First-principles data

r²SCAN predicts that YIrSi (space group P21/c) has an Y-4d N(E_F) per eV per Y atom of 0.36, an Ir-5d N(E_F) per eV per Ir atom of 0.18 and a Si-3p N(E_F) per eV per Si atom of 0.15. r²SCAN predicts that Sc6CP3 (space group P21/c) has a Sc-3d N(E_F) per eV per Sc atom of 0.87, a C-2p N(E_F) per eV per C atom of 0.10 and a P-3p N(E_F) per eV per P atom of 0.084. r²SCAN gives ScPd3Ga2 (space group P63/mmc) a Sc-3d N(E_F) per eV per Sc atom of 0.64, a Pd-4d N(E_F) per eV per Pd atom of 0.24, a Ga-4s N(E_F) per eV per Ga atom of 0.062 and a Ga-4p N(E_F) per eV per Ga atom of 0.34. r²SCAN predicts that TaPd6Au5 (space group Cmmm) has a Ta-5d N(E_F) per eV per Ta atom of 0.53, a Pd-4d N(E_F) per eV per Pd atom of 0.18 and an Au-5d N(E_F) per eV per Au atom of 0.096. r²SCAN predicts that Y2MgAu4Al3 (space group P-4m2) has an Y-4d N(E_F) per eV per Y atom of 1.05, an Au-5d N(E_F) per eV per Au atom of 0.096 and an Al-3p N(E_F) per eV per Al atom of 0.48. r²SCAN gives Mg2PdAl3 (space group P63/mmc) a Pd-4d N(E_F) per eV per Pd atom of 0.098 and an Al-3p N(E_F) per eV per Al atom of 0.28. r²SCAN gives Sc8CoNi2 (space group C2/m) a Sc-3d N(E_F) per eV per Sc atom of 0.74, a Co-3d N(E_F) per eV per Co atom of 0.21 and a Ni-3d N(E_F) per eV per Ni atom of 0.31. r²SCAN gives Co2Rh2Ir3 (space group C2/m) a Co-3d N(E_F) per eV per Co atom of 1.15, a Rh-4d N(E_F) per eV per Rh atom of 0.86 and an Ir-5d N(E_F) per eV per Ir atom of 0.88.